Computed values

[r2SCAN] M-type GdTaO4 [C2/c]: lowest optical vibration at Γ = 105 cm⁻¹